crystal & system & theory & remark & minimum bond distance r$_{min}$(Zn–O) [Å] & maximum bond distance r$_{max}$(Zn–O) [Å] \\
\hline
hydroxylated wurtzite ZnO(0001), with 5.6 bridging OH per nm² & surface Zn atom (bonded to 4 O; 1.3 Å below the adsorbate-free surface's top heavy atom; one of 3 alike) beside intact adsorbed SiH2I2, coverage 0.92 per nm² & r2SCAN+rVV10 & the slab has an unscreened polarization field; at best metastable, as a reacted form is lower; a bond of the surface opens & 1.96 & 2.11 \\
amorphous InGaZnO$_{4}$ with 6.9 OH groups/nm² & surface Zn atom (bonded to 5 O; 3.2 Å below the adsorbate-free surface's top heavy atom) beside the adsorbed product of the step O-H* + O-AlMeCl* → (O)2AlCl* + CH4 (earlier: AlMe2Cl monomer binds at O-H and loses Me as CH4), areal coverage of 0.86 per square nanometer & r2SCAN+rVV10 & one small patch, and a learned potential made the glass; the surface is metastable, as it has a lower form; the product may have lower forms & 1.95 & 2.27 \\